Simulation summary

AgAsSe2 (space group P4mm) | r2SCAN | reflectivity at 450 nm: 52 % | reflectivity at 550 nm: 58 % | reflectivity at 633 nm: 61 % | reflectivity at 650 nm: 61 %
ScCuIn5 (space group P4/mmm, #123) | r2SCAN | L* value: 86 | a*: 1 | colour coordinate b*: 1 | C* value in CIELAB color space: 1
AgBr2Cl5 (space group P1) | r²SCAN+rVV10 | E_above_hull: 71 meV atom⁻¹ | crystal binding energy relative to isolated atoms: 1.82 eV per atom | theoretical density: 3.50 g cm⁻³
(O2)FeF6 (space group P-1, #2) | r²SCAN+rVV10 | average Bader charge of Fe: 2.28 e | average Bader charge of O: 0.32 e | average Bader charge of F: -0.49 e
WAl (space group P4/nmm) | r2SCAN | G-modulus: 124 GPa | tensile modulus: 309 GPa | Poisson ratio (ν): 0.24 | theoretical density: 11.4 g cm⁻³ | bulk modulus under hydrostatic loading: 199 GPa | elastic anisotropy index Aᵁ: 0.28
Cs2Ag2ZrSe2S2 (space group C2, #5) | r²SCAN+rVV10 | formation enthalpy: -1.20 eV per atom
BaAg2Bi2 (space group P4/nmm, #129) | r²SCAN+rVV10 | average interband ε₂ between 800 and 2500 nm: 14
In2ZrS3 (space group P21/m, #11) | r²SCAN+rVV10 | Pugh's ratio B/G: 1.84 | speed of longitudinal sound waves: 3.06 km s⁻¹ | transverse sound velocity: 1.72 km s⁻¹ | mean sound speed: 1.91 km s⁻¹ | Debye temperature θD: 196 K | minimum lattice thermal conductivity: 0.43 W/m-K
NiCoAsO6 (space group P-31c, #163) | HSE06 | computed band-gap energy: 0.00 eV
YCl2 (space group R3m) | r²SCAN+rVV10 | bulk elastic modulus: 28 GPa
Ca2Mg3Pt2Sn (space group Cm) | r2SCAN | computed band-gap energy: 0.00 eV
RbKCd3O4 (space group Cm) | HSE06 | computed lowest direct bandgap: 1.74 eV | computed band-gap energy (incl. SOC): 1.74 eV